Crystal  Case  Method  Remark  Binding energy (positive if bound) relative to interstitial F 4.7 Å into the amorphous Si4O5N2 (Fermi level at the VBM of Si) [eV]  Binding energy (positive if bound) relative to interstitial F 4.7 Å into the amorphous Si4O5N2 (Fermi level at mid-gap of Si) [eV]  Binding energy (positive if bound) relative to interstitial F 4.7 Å into the amorphous Si4O5N2 (Fermi level at the CBM of Si) [eV]
Si dangling bond (backed by two N and one O) with added F near the interface of Si4O5N2 on Si(001)  within non-crystalline Si<sub>4</sub>O<sub>5</sub>N<sub>2</sub>, 1.9 Å from interface no. 1  hybrid DFT (HSE06)  one site in one model; the site was built around H, so may be tight; a lower structure may be missing; not checked against measurements  2.62  2.62  2.62